Compound; Space group; Case; Theory; Result
Co₂Pt; -; (110)-oriented film, about 7 Å thick ({100} on the underlying cubic axes); DFT-LDA; calculated energy gap 0.0 eV
CoPt₃Al₄; Im3̄m; -; EAM (force field); cell volume per atom 15 Å3/atom